Crystal; Symmetry; System; Method; Result
SiAsS; P1̄; -1.2% uniaxial deformation along [100]; r2SCAN+D3(BJ); computed min. direct gap 2.092 eV
wurtz-stannite Ag₂ZnSiS₄; -; biaxially strained by +2% in the (001) plane, cell otherwise fixed; r2SCAN; static dielectric constant κ 9.0